DFT results

## Pt$_2$TeSe$_3$ [C2/m], mobile electrons
r²SCAN + SOC results
remark: The undoped crystal's own electrons and holes change the coefficient by 10 μV/K or more up to 10¹⁹ per cm³ at 300 K, up to 10²⁰ at 600 K and up to 10²⁰ at 900 K, and the second set's often at heavier doping and lower temperature too. Those values hang on the gap, and on giving electrons and holes the same relaxation time. r2SCAN usually makes a gap too narrow. HSE06 gives these bands a gap of 0.30 eV
maximum PF/τ at 300 K with a Seebeck coefficient of at least 100 μV/K in magnitude: 11 ×10¹⁰ W/(m K² s)

## Ba3Hf2VO9 [C2/m], at 600 K
r²SCAN+U results
κ$_L$ along a: 3.0 W/(m·K)
lattice thermal conductivity along the b axis: 2.8 W/(m·K)
c-axis lattice thermal conductivity: 2.9 W/(m·K)